Calculated properties

With transition-state theory on ωB97M-V//r2SCAN+rVV10, we obtain for the reaction [C2H5O]* + Hf(NEtMe)4 → NEtMe* + [C2H5O]Hf(NEtMe)3 (Hf(NEtMe)4 = tetrakis(ethylmethylamido)hafnium) at a full inhibitor layer of ethanol (bound by EtOH + OH* → C2H5O* + H2O; 5.9 per nm²), less one molecule per cell, on a-HfO2 with a surface OH coverage of 6.7 per nm² (at a gas pressure of 10 Pa, in a 1.19 nm² simulation cell) (remark: not checked against measurements; from a constrained structure, not a true saddle; one patch of a glass that a learned potential made; with estimated vibrations) a log10 of the reverse rate constant in s⁻¹ at 250 °C of -1.0 and a log10 of the reaction probability at 250 °C of -17.3.
With transition-state theory on rev-vdW-DF2//r2SCAN+rVV10, we obtain for the reaction [C3H7O]* + Ru(tmm)(CO)3 → [C3H7O]Ru(tmm)(CO)2* + CO (Ru(tmm)(CO)3 = tricarbonyl(trimethylenemethane)ruthenium) at a full inhibitor layer of isopropanol (bound by iPrOH → C3H7O* + ½ H2; 5.0 per nm²), less one molecule per cell, on bare TiN(100) surface (at a gas pressure of 10 Pa, in a 1.78 nm² simulation cell) (remark: not checked against measurements; from a constrained structure, not a true saddle; its electronic state is in doubt; other bonds change too; the final products' energy is unknown; with estimated vibrations) a lg(r_net / s⁻¹) per site, competing pathways excluded, T = 150 °C of -42.3, a lg(r_net / s⁻¹) per site, competing pathways excluded, T = 250 °C of -34.7 and a lg(r_net / s⁻¹) per site, competing pathways excluded, T = 350 °C of -29.5.
Calculations on tris(acetylacetonato)rhodium adsorbed on a full inhibitor layer of aniline (bound by aniline → C6H6N* + ½ H2; 1.9 per nm²) on clean (0001) facet of Ru (1.57 nm² periodic slab model) with optB88-vdW//r2SCAN+rVV10 (remark: not checked against measurements) yield an energy of molecular adsorption, with negative values meaning bound of -1.17 eV.
With transition-state theory on r2SCAN+rVV10, we obtain for bis(cyclopentadienyl)ruthenium adsorbed on α-cristobalite SiO2(101) at a coverage of 4.9 Cl nm⁻² (1.63 nm² periodic slab model) (remark: not checked against measurements) an Arrhenius E_des for intact molecular desorption at 250 °C of 0.38 eV, a lg(A/s⁻¹) for desorption of the undissociated molecule, T = 250 °C of 16.3, a log10 of the molecular desorption rate constant in s⁻¹ at 150 °C of 11.7 and a log10 of the molecular desorption rate constant in s⁻¹ at 250 °C of 12.6.
Calculations on H2O adsorbed on a full inhibitor layer of butyl(dimethylamino)dimethylsilane (bound by SiMe2(nBu)(NMe2) → SiC8H20N* + ½ H2; 2.0 per nm²) on clean (110) facet of W (1.48 nm² periodic slab model) with rev-vdW-DF2//r2SCAN+rVV10 (remark: r2SCAN+rVV10 missed its lab check on layers' densities and losses) yield an energy of molecular adsorption, with negative values meaning bound of -0.14 eV.
With r2SCAN+rVV10, we obtain for the reaction HfCp(NMe2)3 → C11H22HfN3* + H* (by C-H scission; HfCp(NMe2)3 = (cyclopentadienyl)tris(dimethylamido)hafnium) at a full inhibitor layer of (dimethylamino)dimethyl(octyl)silane (bound by SiMe2(nOct)(NMe2) → SiC12H28N* + ½ H2; 1.3 per nm²) on clean (111) facet of Cu (1.48 nm² periodic slab model) (remark: the inhibitors move aside, over an unknown barrier) a Bader atomic charge of the Cu atom taking part in the reaction, at the transition state of 0.05 e, a Bader atomic charge of the C atom taking part in the reaction, at the transition state of 0.56 e and a Bader atomic charge of the H atom taking part in the reaction, at the transition state of -0.26 e.